DFT results

With r2SCAN meta-GGA, we obtain for ErWB4 (space group Cmmm) a crystal density of 10.46 g/cc, a decomposition energy ΔE_d (compound minus competing phases) of 8 meV atom⁻¹ and a Fermi-level density of states of 0.05 per eV per atom. Calculations on Hf2CoCuSn2 (space group No. 115) with r2SCAN meta-GGA yield a bulk modulus B of 131 GPa. Calculations on GeOsS (space group No. 19) with r2SCAN+rVV10 yield a formation energy from the elements of -0.3 eV/atom. Calculations on C14 Laves phase ZrTc2 with r2SCAN meta-GGA yield a crystal density of 9.34 g/cc, a decomposition energy ΔE_d (compound minus competing phases) of -47 meV atom⁻¹, an E_coh per atom of 6.42 eV/atom and a Fermi-level density of states of 0.90 per eV per atom.